Computed values

C_Si substitution at the coincidence-site-lattice interface between tetragonal MoSi2(110) and bcc Ta(110), one solute per 1.06 nm² of interface, lattice-matched at 3:7 surface cells with a 24.7° twist, mismatch strain of 1.4% and -3.1% taken up by Ta
functional: RPBE
remark: the same calculation in r2SCAN missed its lab check; an idealized interface, with no sites tried inside the Ta; the conductor would break within itself first
Δ(2γ_int) per solute atom in the Rice-Wang model, solute on the MoSi2 fracture surface (negative = embrittling): 0.25 eV

gas-phase dissociative ionization e⁻ + Ni(OH)(dmamp) → Ni(dmamp)⁺ + OH + 2 e⁻, dmamp: 1-dimethylamino-2-methyl-2-propoxo
functional: r2SCAN-D4//ωB97X-D3(BJ)
remark: not checked against measurements
reaction threshold energy from thermochemistry at 0 K: 10.43 eV